Computed values

r²SCAN predicts that an O atom (bonded to 3 In and 1 Ga; 2.47 Å from the defect) at interstitial H (charge -1; as H on metal; nearest metals In at 1.8 Å, In at 2.0 Å, In at 2.1 Å, Ga at 3.2 Å and In at 3.5 Å) in amorphous indium gallium oxide with an atomic In:Ga ratio of 2:1 (remark: not checked against measurements; a learned potential made the glass; usually not the lowest form at this charge; without the cell's charged background, about 0.2 eV higher per unit of positive charge; with the core hole its sign may differ) has an O 1s XPS binding energy shift (initial-state approximation) referenced to the mean of all O sites in the defect-free film of 0.20 eV and a defect-induced initial-state shift in the O 1s binding energy of the same atom of -0.02 eV.